Simulation summary

1. FeO6RuSr (space group #163), biaxially strained by -1.5% in the (0001) plane: M05 (remark: doubtful) magnetic moment 0.00 μ_B/atom
2. CrPt2 (space group #63): vdW-DF-cx magnetic moment 0.87 μ_B/atom
3. FeIr4Mg3 (space group #123): r²SCAN magnetic moment 0.48 μ_B/atom
4. B2CaFe2 (space group #139), pressurized to 2 GPa: MS0 magnetic moment 0.41 μ_B/atom
5. oxygen (space group #136): sX-LDA magnetic moment 1.00 μ_B/atom
6. Mn4O12SrV3 (space group #148): PBE+U magnetic moment 1.05 μ_B/atom
7. CoCrMn2 (space group #225): MS-PBEl (remark: doubtful) magnetic moment 1.25 μ_B/atom
8. Mn2AlInN (space group P4/mmm), on the lattice of Mn2FeInN: SCAN (remark: doubtful: it relaxed to a cell whose proportions differ from the given one's by over 8%) magnetic moment 1.40 μ_B/atom
9. Se6Sn2V (space group #12), +2% [010] uniaxial strain: PBEsol+SOC magnetic moment 0.13 μ_B/atom
10. chi-Co3W, biaxially strained by -2.4% in the (0001) plane: MS-PBEl magnetic moment 0.35 μ_B/atom
11. Ba2O3V (space group #12): PBEsol+SOC magnetic moment 0.00 μ_B/atom
12. Al2Mn3Si (space group #65), at the lattice parameters of Mn3Al2Ge: PBEsol magnetic moment 1.07 μ_B/atom
13. Ba2VInAl2S8 (space group P-42m): r²SCAN+rVV10 magnetic moment 0.14 μ_B/atom
14. FeMnPd6 (space group #123): OFR2 magnetic moment 1.11 μ_B/atom
15. As2PdU (space group #129): optB88-vdW magnetic moment 0.31 μ_B/atom
16. AgAl3Pr (space group #107), +1.5% (100) biaxial strain, out-of-plane dimension fixed: HSE06 magnetic moment 0.42 μ_B/atom